monoclinic CF2OS (space group P21/c) by HSE06+D3(BJ) (remark: without LO-TO splitting) → highest phonon wavenumber at q = 0 (without LO–TO splitting) 1898 1/cm
RbHgBr3 (space group Pm-3m) by PBEsol → D(E) averaged from about 0.2 eV below to about 0.2 eV above EF 0.176 states/eV per atom
trigonal PdCo2La6 (space group P-31m), ordered P-31m structure with 33% unlike-atom pairs by PBEsol → atomic volume 29.9 A^3/atom
rhombohedral In4Rh2IrBa (space group R-3m) by PET-OMAD-S (machine-learned potential) → atomic volume 22.0 A^3/atom
monoclinic Ga3Ru2Mg2 (space group C2/m) by PBEsol+DMFT → max. long-lived d moment (PM state) 0.138 Bohr magnetons, highest instantaneous on-site magnetic moment of the d electrons 1.389 Bohr magnetons, mass enhancement m*/m 1.164
cubic PtCo4W (space group F-43m) by PBEsol (remark: without LO-TO splitting) → highest phonon wavenumber at q = 0 (without LO–TO splitting) 427 1/cm
trigonal LuYN2 (space group P-3m1), pressure: 16 GPa by optB88-vdW → computed VBM–CBM gap 0.00 eV
ilmenite-type SnZnO3 by r2SCAN → electron effective mass m* 0.22 m_e
trigonal Al2Zn2Te5 (space group P-3m1) by r2SCAN (remark: doubtful: it includes the strain energy of another functional's geometry) → ΔHf -0.41 eV per atom
Mo2WS6, nanosheet by PBEsol → electron effective mass m* 0.41 m_e
trigonal ScAuSe2 (space group P3m1) by PBEsol → hole effective mass (harmonic mean over directions) 0.324 m_e
hexagonal PtLa2P2 (space group P63/mmc) by r2SCAN → atomic volume 23.8 A^3/atom
tetragonal Ni2SrGe2 (space group I4/mmm) by HSE06 → ΔHf -0.49 eV per atom
hexagonal PbTe (space group P63/mmc), [0001] axis strained uniaxially by -1% by HSE06 → a-axis lattice constant 4.547 Å, unit cell dimension c 7.834 Å, density ρ 7.928 g/cm^3, average nearest-neighbor distance 3.275 Å, shortest center-to-vertex distance in the Te coordination polyhedron 3.275 Å, distance from tellurium to the furthest atom in its first coordination sphere 3.275 Å [expt.: unstrained PbTe (Fm-3m): density 8.16 g/cm³ (300 K)]
monoclinic PtRh6 (space group C2/m), [010] axis strained uniaxially by +0.8% by PET-OMat-S (machine-learned potential) → atomic volume 14.3 A^3/atom
trigonal Pt3NbSe6Te2 (space group P3m1) by PET-OMat-S (machine-learned potential) (remark: doubtful: it includes the strain energy of another functional's geometry) → ΔHf -0.45 eV per atom